La3CuGeSe7 (P63)
functional: r2SCAN+rVV10 and r2SCAN
remark: signs depend on the cell's orientation
piezoelectric coefficient d14: 0.9 pC/N
piezoelectric coefficient d15: 6.8 pC/N
piezoelectric coefficient d31: 7.5 pC/N
piezoelectric coefficient d33: -13.9 pC/N

tetragonal ordered Cd0.2Zn0.8O (I-4m2, no. 119)
functional: r2SCAN meta-GGA
average phonon frequency of the Cd atoms: 122 cm-1
average phonon frequency of the Zn atoms: 182 cm-1
average phonon frequency of the O atoms: 437 cm-1

alpha-V2Zn3O8, Zn 2p XPS peak, reference: zinc, in space group 194
functional: r2SCAN meta-GGA
electron binding energy with the valence band edge E_v taken as zero: 1019.48 eV
core-level ΔE_b: -2.32 eV
core-level binding energy shift due to initial-state effects: -4.24 eV
final-state screening contribution to the chemical shift: 1.92 eV

tetragonal AlMg2AgSe4 (I-42m, no. 121)
functional: r2SCAN and r2SCAN+rVV10
optical permittivity ε_opt: 5.06
vibrational part of the static dielectric constant: 2.27
n: 2.25
Δn: 0.057
sub-gap reflectivity R: 0.148
electronic part of the polarisability (α_el): 27.6 Å³ per formula unit